DFT results

Crystal & Space group & Case & Method & Remark & Result \\
\hline
Re4STe7 & P3m1 & - & MS2 & - & density of states within about 0.4 eV of the Fermi energy 0.732 states/eV per atom; spin polarization near E_F 20.54 %; largest local spin magnetic moment μ_spin 0.705 μ_B \\
Pb3C2Ge & P6_3mc & - & LDA & - & density of states within about 0.4 eV of the Fermi energy 0.293 states/eV per atom \\
Hf2W5N7 (hafnium tungsten nitride) & C2/m & at the lattice parameters of Hf2Nb5N7 & GGA-PBE & - & density of states within about 0.4 eV of the Fermi energy 0.320 states/eV per atom \\
ZrTaWC3 (zirconium tantalum tungsten carbide) & P-3m1 & [1-100] axis strained by -2.4%, remaining dimensions unchanged & GGA-PBE & - & density of states within about 0.4 eV of the Fermi energy 0.313 states/eV per atom \\
NbMo3N4 (niobium molybdenum nitride) & C2/m & - & r²SCAN & - & density of states within about 0.4 eV of the Fermi energy 0.431 states/eV per atom \\
Ta2NbV3N6 & P-6 & +1% biaxial strain in the (0001) plane & r²SCAN & doubtful: the average over energy may be far from the value at the Fermi level itself, and can even change the other way & density of states within about 0.4 eV of the Fermi energy 0.217 states/eV per atom \\
simple cubic Sn & - & - & r²SCAN & - & density of states within about 0.4 eV of the Fermi energy 0.549 states/eV per atom \\
CoRu3Si8 & R-3m & on the lattice of CoNi3Si8 & GGA-PBE & - & density of states within about 0.4 eV of the Fermi energy 0.476 states/eV per atom \\
Sc2TaNbN4 (scandium tantalum niobium nitride) & P3m1 & pressure: 2.5 GPa & GGA-PBE & - & density of states within about 0.4 eV of the Fermi energy 0.121 states/eV per atom \\
Fe9Pt2Pd & P4/mmm & - & LDA & - & density of states within about 0.4 eV of the Fermi energy 1.288 states/eV per atom; spin polarization near E_F -16.46 %; largest local spin magnetic moment μ_spin 2.541 μ_B \\
SnTe2 (tin telluride) & Fd-3m & - & GGA-PBE & - & density of states within about 0.4 eV of the Fermi energy 0.639 states/eV per atom \\
ZrP2 (zirconium phosphide) & Pnma & -1.5% uniaxial deformation along [010] & revPBE & doubtful: the average over energy may be far from the value at the Fermi level itself, and can even change the other way & density of states within about 0.4 eV of the Fermi energy 0.180 states/eV per atom \\
TiTa2NbAl8 intermetallic & Imm2 & - & GGA-PBE & - & density of states within about 0.4 eV of the Fermi energy 0.452 states/eV per atom \\
WRu intermetallic & Fd-3m & - & LDA+SOC & - & density of states within about 0.4 eV of the Fermi energy 0.803 states/eV per atom \\
Ge3Ga2Te6 & R3m & -2% biaxial strain parallel to (0001) & vdW-DF-cx & - & density of states within about 0.4 eV of the Fermi energy 0.300 states/eV per atom; strain energy 5.567 meV/atom; average in-plane stress (tensile positive) -1.785 GPa \\
Ta5VN6 & P-62m & - & optB86b-vdW & - & density of states within about 0.4 eV of the Fermi energy 0.163 states/eV per atom \\